First-principles data

crystal	space group	method	result
2H-LiTaS2	P63/mmc	r2SCAN+rVV10	shear modulus 68 GPa; Young's modulus 165 GPa
SrFe2S4	I4/m	r2SCAN meta-GGA	largest atomic moment 3.22 μB; magnetisation 0.00 T
Br2 Cl4 Cs2 Mo1	I4/mmm	r2SCAN+U+rVV10	largest atomic moment 1.44 μB; magnetisation 0.00 T; lead of parallel spins over the best other order -3 meV per magnetic atom
Au1 Cs1 Pd2 Se4	Cmmm	r2SCAN+rVV10	magnetic moment 0.00 μB per atom